First-principles data

Compound  Symmetry  Functional  Calculated V(dE_g/dV) [eV]  Bandgap shift per unit pressure [meV per GPa]  Calculated derivative of the smallest direct bandgap with respect to ln V [eV]
Ba2YBiO6  R-3  r²SCAN  -7.61  59.9  -7.61